formula & space group & system & method & remark & result \\
\hline
ScCu2Al & Fm-3m & W substituting for Sc, 1 in 8 & r²SCAN & - & density of electronic states g(E) within roughly 0.4 eV on either side of the Fermi level 0.307 states/eV per atom \\
BaMo3Te3 & P63/m & - & GGA-PBEsol & - & density of electronic states g(E) within roughly 0.4 eV on either side of the Fermi level 0.553 states/eV per atom; G_Hill 32.37 GPa; E_Hill 81.55 GPa; single-crystal elastic constant C11 72.49 GPa; single-crystal elastic constant C12 35.11 GPa; single-crystal elastic constant C13 35.26 GPa \\
MgTi4O8 & I-4m2 & neutral Ti interstitial, 26-atom cell & r²SCAN & doubtful: the average over energy may be far from the value at the Fermi level itself, and can even change the other way & density of electronic states g(E) within roughly 0.4 eV on either side of the Fermi level 0.389 states/eV per atom \\
ScZrF6 & Fm-3m & - & WC & - & density of electronic states g(E) within roughly 0.4 eV on either side of the Fermi level 0.578 states/eV per atom \\
Hf4NiAl & I422 & neutral Hf-on-Ni antisite, 24-atom cell & r²SCAN & - & density of electronic states g(E) within roughly 0.4 eV on either side of the Fermi level 0.944 states/eV per atom \\
Nb2Mo2S7Se & Pm & neutral S vacancy (site 6 of 7), 24-atom cell & optB86b-vdW & - & density of electronic states g(E) within roughly 0.4 eV on either side of the Fermi level 0.499 states/eV per atom \\
MgTi & P4/nmm & Mn substitutional on Mg, 1 in 18 & r²SCAN & - & density of electronic states g(E) within roughly 0.4 eV on either side of the Fermi level 0.610 states/eV per atom; spin polarization near the Fermi level -9.32 %; largest local magnetic moment (spin contribution) 4.250 μB \\
SrCd6ZnAg3 & Amm2 & - & r²SCAN & - & density of electronic states g(E) within roughly 0.4 eV on either side of the Fermi level 0.382 states/eV per atom; G_Hill 11.83 GPa; E_Hill 33.31 GPa; energy of mixing ΔE_mix (reference states: SrCd6Zn4 and SrCd6Ag4, both in space group P-6m2) 1.362 meV/atom; ν_H 0.408; speed of sound (longitudinal, polycrystalline) 3.109 km s⁻¹ \\
TiTa2Ge6 & C222 & - & r²SCAN+rVV10 & - & density of electronic states g(E) within roughly 0.4 eV on either side of the Fermi level 0.288 states/eV per atom \\
TaNbMoP3 & Cm & neutral Mo vacancy, 36-atom cell & r²SCAN & - & density of electronic states g(E) within roughly 0.4 eV on either side of the Fermi level 0.340 states/eV per atom \\
LaPd2Ga & R-3m & In substitutional on Ga, 1 in 8 & GGA-PBEsol & - & density of electronic states g(E) within roughly 0.4 eV on either side of the Fermi level 0.545 states/eV per atom \\
LaRh6In5 & Cmmm & neutral Rh vacancy (13-fold site), 36-atom cell & HSE & - & density of electronic states g(E) within roughly 0.4 eV on either side of the Fermi level 0.306 states/eV per atom \\